{"formula": "BaNiZnAs2", "sg": "I-4m2", "case": "(100) slab, 8.2 Å film", "xc": "r2SCAN", "density of states within about 0.2 eV of the Fermi level [states/eV per atom]": 0.529}
{"formula": "A15 Ta3Au", "sg": "Pm-3n", "case": "Mn substituting for Ta, 1 in 24", "xc": "r2SCAN", "density of states within about 0.4 eV of the Fermi level [states/eV per atom]": 0.973, "spin polarisation near the Fermi level [%]": -1.44, "net spin moment of the cell [μB]": 5.271, "largest spin moment on one atom [μB]": 3.671}
{"formula": "KNa2YCl6", "sg": "R3", "case": "substitutional Se on the Cl site (site 1 of 2), 1 in 18", "xc": "r2SCAN", "calculated widest gap near the Fermi level [eV]": 3.381, "calculated gap between filled and empty levels [eV]": 0.924}
{"formula": "CrCl2I", "sg": "Cmcm", "xc": "r²SCAN+rVV10", "remark": "not the ground state", "calculated band gap [eV]": 1.1}